Computed values

compound	space group	method	remark	result
tetragonal V<sub>3</sub>Zn<sub>2</sub>Al<sub>7</sub>	P4/mmm	r²SCAN	-	mass density 4.61 g/cm3; ΔE vs. competing phases 4 meV/atom; energy of cohesion 3.79 eV atom⁻¹; DOS at the Fermi level 0.30 per eV per atom
GaSe, doped with 10^16.5 cm⁻³ Cd, grown at 900 °C with anion share 0	-	r2SCAN	an upper limit	log10 p (cm^-3) 0.0000